Simulation summary

Calculations on W4Cr5 in I4/mmm with r2SCAN yield a shear elastic modulus of 130 GPa and a Young's modulus of 318 GPa.

Calculations on MgSiO3 in Pbca with HSE06 yield a computed minimum direct band gap of 6.77 eV. In experiments on it, the band gap is 8.8 eV (enstatite, 300 K, normal-incidence specular reflectance).

Calculations on InSiSe3 in P-31m with HSE06 yield a computed minimum direct band gap of 2.00 eV and a computed band-gap energy (incl. SOC) of 1.45 eV.

With r2SCAN, we obtain for the (010) surface of In2Mo3O12 in Pbcn a surface energy σ of 0.6 J/m².

With B3LYP, we obtain for Ba7VW8O32 in P1, No. 1 an atomic volume of 17 Å^3/atom.

Calculations on a CaCdPb(30-31) slab in P-62m, No. 189 with r2SCAN yield a surface energy σ of 0.7 J/m².

With HSEsol, we obtain for Pb7MgSn8Te16 in Cm, No. 8 a computed electronic band gap of 0.3 eV.

Calculations on the (001) surface of TaNiSi in Pnma (no spin) with r2SCAN yield a work function φ of 4.6 eV.